Calculated properties

According to r²SCAN, RhAlSr2O6 (P6_3mc, No. 186) has a volume of 12 Å³ per atom.
According to strained cells' levels (r2SCAN, without spin-orbit coupling), CdCu2GeSe2S2 (C2, No. 5) has a holes' deformation potential of 1.9 eV.
According to phonons alone in PBEsol, with the spins held in order, at 300 K, AuPd3Fe4 (I4/mmm, No. 139) has a phonon-limited resistivity at 300 K of 3.39 μΩ cm and a phonon-limited mean free path of electrons at 300 K of 51.0 nm.
At the r²SCAN level, the LiGe (0 0 1) surface (P2/m, No. 10) shows a work function of 4.0 eV.
At the GGA-PBEsol level, tetragonal tin monophosphide shows a shear modulus of 40 GPa and a Young's modulus of 101 GPa.
According to r2SCAN+rVV10, AgInAl4Te8 (C2) has a volume of 32 Å³ per atom.
According to r²SCAN, ThSiO4 (thorium silicate) (I4_1/a, No. 88) has a magnetic moment of 0.0 μB per atom.
According to r2SCAN+rVV10, WAs2Te2 (R3m, No. 160) has a magnetic moment of 0.0 μB per atom.
At the r2SCAN+U level, InFeLi2O4 (I-4m2, No. 119) shows a magnetic moment of 0.0 μB per atom.
According to Boltzmann equation in r2SCAN+rVV10, WAl2SiON4 (P3m1, No. 156) has a share of the lattice thermal conductivity that is tunnelling between modes at 300 K by the Boltzmann equation in r2SCAN of 0.27 %, a ratio of the lattice thermal conductivity in r2SCAN with dispersion forces at 300 K in the best direction to that in the worst of 18.3, a lattice thermal conductivity in its worst direction at 300 K by the Boltzmann equation in r2SCAN of 3.93 W/(m K), a mean width of the phonons, as a share of their frequency, in r2SCAN with dispersion forces at 300 K of 0.5 % and a mean lattice thermal conductivity at 300 K by the Boltzmann equation in r2SCAN of 49.31 W/(m K).
According to Boltzmann equation in r2SCAN+U, Ni4VO4(PO4)F2 (P21) (remark: without scattering by spins) has a ratio of the best direction's lattice thermal conductivity to the worst's at 300 K by the Boltzmann equation in r2SCAN+U of 1.61, a lattice thermal conductivity in its worst direction at 300 K by the Boltzmann equation in r2SCAN+U of 4.22 W/(m K) and a mean lattice thermal conductivity at 300 K by the Boltzmann equation in r2SCAN+U of 5.49 W/(m K).
When BeSiN2 (wurtzite, P63mc) is measured, the density is 3.24 g/cm³ (X-ray density). According to r²SCAN, chalcopyrite beryllium silicon nitride has a density of 3.25 g/cm³, an energy above competing phases of -141 meV/atom and a cohesive energy of 5.91 eV/atom.